Computed values

perovskite CaTiO3 with 1 Zr for Ti in 8 formula units, stress-free, space group P1 / r2SCAN+rVV10 (remark: not checked against measurements) / effective coordination number of Ti: 5.8 / largest displacement of Ti from its ideal site: 0.11 Å / mean bond length of Zr: 2.062 Å / shortest bond of Zr: 2.059 Å / effective coordination number of Zr: 6 / largest displacement of Zr from its ideal site: 0.01 Å
Ge-substituted perovskite BaTiO3 (1 Ge on Ti sites per 8 formula units), SG R3m, σij = 0 / r2SCAN+rVV10 (remark: not checked against measurements) / effective coordination number of Ti: 5.4 / largest displacement of Ti from its ideal site: 0.16 Å / mean bond length of Ge: 1.959 Å / shortest bond of Ge: 1.936 Å / effective coordination number of Ge: 6 / largest displacement of Ge from its ideal site: 0.06 Å
antipolar Hf0.5Zr0.5O2 (orthorhombic, Pbca, No. 61) with cation-site occupancies of 6.25% La and 3.12% Ti and a compensating O-site vacancy fraction of 1.56%, fully relaxed Zr15Hf14La2TiO63 supercell, one special quasi-random structure / r2SCAN+rVV10 / effective coordination number of Ti: 6.3 / mean bond length of Ti: 2.037 Å / effective coordination number of O: 3.3 / mean bond length of O: 2.138 Å
Ruddlesden-Popper Ba2TiO4, (001) film at -2% biaxial strain, space group I4/mmm / r2SCAN+rVV10 (remark: not checked against measurements) / effective coordination number of Ti: 6 / largest displacement of Ti from its ideal site: 0.00 Å / largest displacement of O from its ideal site: 0.09 Å